Calculated properties

According to OFR2, rock-salt MnN (space group Fm-3m) has a mass density of 6.49 g/cc and a total density of states (TDOS) at EF of 0.33 per eV per atom. At the r2SCAN+rVV10 level, BaNb3Te3 (space group P6_3/m) shows a mass density of 6.86 g/cc, an E_compound − E_competing phases of 38 meV/atom, a cohesive energy Ec of 5.14 eV/atom and a total density of states (TDOS) at EF of 0.65 per eV per atom. At the r2SCAN+rVV10 level, LiAg3Se2 (space group Pn-3m) shows a mass density of 6.52 g/cc, an E_compound − E_competing phases of 60 meV/atom, a cohesive energy Ec of 3.14 eV/atom and a total density of states (TDOS) at EF of 0.01 per eV per atom. At the r2SCAN level, Sn4SbTe2 (space group R-3m) shows a mass density of 5.89 g/cc, an E_compound − E_competing phases of 35 meV/atom, a cohesive energy Ec of 3.00 eV/atom and a total density of states (TDOS) at EF of 0.15 per eV per atom. At the r2SCANh level, Sr7CuSn8O24 (space group P4mm) shows a mass density of 6.33 g/cc and an E_compound − E_competing phases of 41 meV/atom. At the r2SCAN level, Ba6CaNi2W3O18 (space group P-3m1) shows a mass density of 7.14 g/cc, an E_compound − E_competing phases of 18 meV/atom and a cohesive energy Ec of 6.04 eV/atom. According to r2SCAN, Cu2Mg10Zn13Te24 (space group Pm) has a mass density of 4.82 g/cc, an E_compound − E_competing phases of 30 meV/atom and a cohesive energy Ec of 2.72 eV/atom. According to r2SCAN, Sc3Ni2Zn (space group Fd-3m) has a mass density of 5.31 g/cc, an E_compound − E_competing phases of 62 meV/atom, a cohesive energy Ec of 4.20 eV/atom and a total density of states (TDOS) at EF of 0.92 per eV per atom. According to r2SCAN, GdCu18In9Ga8O36 (space group P1) has a mass density of 6.40 g/cc, an E_compound − E_competing phases of 49 meV/atom and a cohesive energy Ec of 4.51 eV/atom. At the r2SCAN level, FePd13 (space group C2/m) shows a mass density of 11.22 g/cc, an E_compound − E_competing phases of 100 meV/atom, a cohesive energy Ec of 4.10 eV/atom and a total density of states (TDOS) at EF of 1.00 per eV per atom. According to r2SCAN, Pb3BiRu4O13 (space group Cm) has a mass density of 8.80 g/cc, a cohesive energy Ec of 4.71 eV/atom and a total density of states (TDOS) at EF of 0.345 per eV per atom. At the r2SCAN+D4 level, β-GaSe shows a mass density of 5.00 g/cc and an E_compound − E_competing phases of -92 meV/atom. Measurements on it find a density of 5.03 g/cm³ (hexagonal). At the r2SCAN level, Hg3Ga2S6 (space group P21) (no spin) shows a mass density of 5.93 g/cc. At the r2SCAN+rVV10 level, CO2 (space group P4_2/mnm) shows a mass density of 1.81 g/cc, an E_compound − E_competing phases of 9 meV/atom and a cohesive energy Ec of 5.84 eV/atom. Measurements on CO2 (cubic, Pa-3) find a density of 1.56 g/cm³ (194 K). At the r2SCAN+rVV10 level, In7AsP6 (space group R3) shows a mass density of 4.89 g/cc, an E_compound − E_competing phases of 1 meV/atom and a cohesive energy Ec of 3.41 eV/atom. According to r2SCAN, Y4WN4 (space group P4/nmm) has a mass density of 7.41 g/cc, an E_compound − E_competing phases of 56 meV/atom, a cohesive energy Ec of 6.53 eV/atom and a total density of states (TDOS) at EF of 0.13 per eV per atom.